{"formula": "monoclinic Gd₂RbCsSe₄", "sg": "P2/m", "xc": "HSE06", "calculated bandgap [eV]": 2.40}
{"formula": "tetragonal SnZnCu₂S₄", "sg": "I4̄", "xc": "vdW-DF3-opt2", "remark": "doubtful", "calculated largest energy gap near the Fermi level [eV]": 0.328}